Computed values

Q: What does r2SCAN+rVV10 give for Ga2AlTe3 [C2/m] (at a temperature of 300 K)?
A: The median mean free path of heat-carrying phonons is 60 nm, the κ-weighted median phonon speed is 1.5 km s⁻¹ and the thermal-conductivity-weighted median phonon lifetime is 35 ps.